First-principles data

When TeBr (C2/m) is calculated with rev-vdW-DF2, the binding energy of chains is 246 meV/Å and the free chain's energy above the lowest solid is 259 meV/Å.